{"compound": "MoNbAl2", "space_group": "P4/mmm, No. 123", "method": "r2SCAN meta-GGA", "density of states N(E) averaged over approximately EF ± 0.2 eV [states/eV per atom]": 0.594, "average electron speed at the Fermi level [10⁵ m/s]": 5.756, "ħω_p (directional average) [eV]": 6.733, "ab-plane unscreened plasma frequency [eV]": 6.887, "ωp ∥ c [eV]": 6.414, "mean ρ0 × λ over crystal directions [10⁻¹⁶ Ω m²]": 8.015}
{"compound": "Co2Pt2IrAl", "space_group": "P4mm, No. 99", "system": "on the lattice of Co2Pt2NiAl", "method": "OFR2", "density of states N(E) averaged over approximately EF ± 0.2 eV [states/eV per atom]": 0.924, "spin polarization P close to the Fermi level [%]": -33.69, "highest spin moment of any atom [μB]": 1.831}
{"compound": "InAu2Sb", "space_group": "R-3m, No. 166", "system": "+0.8% uniaxial strain along [1-100]", "method": "HSEsol", "density of states N(E) averaged over approximately EF ± 0.2 eV [states/eV per atom]": 0.378, "average electron speed at the Fermi level [10⁵ m/s]": 12.48, "strain energy Es [meV/atom]": -0.140, "uniaxial stress (+ tensile, − compressive) [GPa]": -0.368}
{"compound": "Ta3RuCd2", "space_group": "P4/mmm", "method": "r2SCAN+D3(BJ)", "density of states N(E) averaged over approximately EF ± 0.2 eV [states/eV per atom]": 0.787}